| Crystal | Space group | Theory | Curie temperature from linear response [K] |
|---|---|---|---|
| NiFeF6 | Fm-3m | r²SCAN linear response, Monte Carlo | 267 |